Simulation summary

We ran HSE06 on PdNiGa in P4/nmm and found that its density of states within about 0.4 eV of the Fermi level is 0.367 states/eV per atom. We ran MACE-MPA-0 (machine-learned potential) on the (100) surface of NpPd2Si2 in I4/mmm (4.0 Å film) (remark: not the ground state) and found that its surface energy is 1.42 J/m². When Ga substituting for Al (Ga_Al) (site 2 of 5) in InAl₅P₂Sb₄ in No. 8 (20% Ga-doped) is calculated with HSE06, the lattice constant a is 18.50 Å, the lattice constant b is 4.239 Å and the mean distance from the doped site to its 4 nearest neighbours is 2.595 Å. We ran r2SCAN on Pb₈Sn₂Se₃S₃Te₄ in No. 38 and found that its electron effective mass is 0.47 electron masses. We ran SevenNet-l3i5 (machine-learned potential) on SnTiO₃ in No. 11 and found that its formation energy is -2.33 eV per atom. We ran PBEsol on a neutral Si vacancy (V_Si) (site 2 of 3) in La₂Au₃AgSi₄ in No. 115 (30-atom supercell, referenced to the pure elements) and found that its formation energy is 0.51 eV. When ordered MgIn₀.₈Al₀.₂ in No. 123 is calculated with PET-OMat-S (machine-learned potential), the volume is 22.6 Å³ per atom. We ran r2SCAN+D4 on a 2D slab of CaPS₃ in No. 148 (1-layer) and found that its cleavage energy is 0.20 J/m².